Simulation summary

According to r2SCAN+rVV10 shifted to the HSE06 gap, C26H36N2O10Zn in No. 5 has a photon energy hν at the 1 per micron onset of direct absorption of 5.04 eV, a computed E_onset − Eg of 0.03 eV, a photon energy hν at the 10 per micron onset of direct absorption of 5.07 eV, a direct contribution to the absorption coefficient at 589 nm of 0.00 per μm and an ideal solar conversion efficiency of a 0.5 micron thick PV cell without phonon-assisted absorption of 0.0 %.